DFT results

PET-OMat-S (machine-learned potential) run on Pt2Bi3 (P63/mmc) finished: bulk elastic modulus = 89 GPa
revPBE run on Ba2PbSn3O9 (P4/mmm), +2.4% shear strain between [100] and [001] finished: calculated bandgap = 0.4 eV
r²SCAN run on SrCa3Si8 (C222), -3.6% uniaxial strain along [010] finished: N(E) within ~0.4 eV of E_F = 0.279 states/eV per atom, uniaxial tensile stress (negative in compression) = -5.821 GPa
r²SCAN run on Ca2TiReO6 (Fm-3m) finished: calculated bandgap = 0.0 eV